{"formula": "Ba8In3", "sg": "P-1", "xc": "DFT (r2SCAN)", "volume per atom [A^3/atom]": 47}
{"formula": "Mn3SnO8", "sg": "R-3m", "xc": "r²SCAN+U", "volume per atom [A^3/atom]": 12}
{"formula": "RbZnTiCl6", "sg": "C2", "xc": "r²SCAN+U+rVV10", "volume per atom [A^3/atom]": 28}
{"formula": "Ca2Pd3GaGe4", "sg": "P-4m2", "xc": "DFT (r2SCAN)", "volume per atom [A^3/atom]": 19}